Simulation summary

Crystal  Symmetry  Method  Result
Ir2Y2O7  Fd-3m, #227  r²SCAN  average partial charge on yttrium by Bader partitioning 2.26 e; average partial charge on iridium by Bader partitioning 1.80 e; average partial charge on oxygen by Bader partitioning -1.16 e
ZnBeTe2  P-4m2  r²SCAN+rVV10  average partial charge on zinc by Bader partitioning 0.57 e; average partial charge on beryllium by Bader partitioning 1.55 e; average partial charge on tellurium by Bader partitioning -1.06 e
Ga11LaSr2O20  Cm, #8  r²SCAN  average partial charge on strontium by Bader partitioning 1.68 e; average partial charge on lanthanum by Bader partitioning 2.24 e; average partial charge on gallium by Bader partitioning 1.95 e; average partial charge on oxygen by Bader partitioning -1.35 e
C10H16BrN2S4Sb  P-1  r²SCAN+rVV10  average partial charge on nitrogen by Bader partitioning -1.26 e; average partial charge on hydrogen by Bader partitioning 0.04 e; average partial charge on antimony by Bader partitioning 1.32 e; average partial charge on carbon by Bader partitioning 0.18 e; average partial charge on sulfur by Bader partitioning -0.15 e; average partial charge on bromine by Bader partitioning -0.63 e
Ir5FeV4  P4/mmm, #123  r²SCAN  average partial charge on vanadium by Bader partitioning 1.22 e; average partial charge on iron by Bader partitioning 0.75 e; average partial charge on iridium by Bader partitioning -1.12 e
claudetite II (As2O3)  -  r²SCAN+rVV10  average partial charge on arsenic by Bader partitioning 1.83 e; average partial charge on oxygen by Bader partitioning -1.22 e
In6Pt4Ca  I-42m, #121  r²SCAN  average partial charge on calcium by Bader partitioning 1.44 e; average partial charge on platinum by Bader partitioning -1.21 e; average partial charge on indium by Bader partitioning 0.57 e
CsInPo2  I4/mcm  r²SCAN+rVV10  average partial charge on cesium by Bader partitioning 0.73 e; average partial charge on indium by Bader partitioning 0.67 e; average partial charge on polonium by Bader partitioning -0.70 e
VMnO4  Cmcm, #63  r²SCAN+U  average partial charge on manganese by Bader partitioning 1.92 e; average partial charge on vanadium by Bader partitioning 2.30 e; average partial charge on oxygen by Bader partitioning -1.06 e
CeMo3(BO3)4  R32  r²SCAN+U  average partial charge on cerium by Bader partitioning 2.26 e; average partial charge on molybdenum by Bader partitioning 2.06 e; average partial charge on boron by Bader partitioning 2.42 e; average partial charge on oxygen by Bader partitioning -1.51 e
PtCuAu  Cmcm  r²SCAN  average partial charge on platinum by Bader partitioning -0.24 e; average partial charge on copper by Bader partitioning 0.43 e; average partial charge on gold by Bader partitioning -0.20 e
NiCm6Si2S14  P3, #143  r²SCAN  average partial charge on nickel by Bader partitioning 0.83 e; average Bader charge of Cm 1.89 e; average partial charge on silicon by Bader partitioning 2.72 e; average partial charge on sulfur by Bader partitioning -1.26 e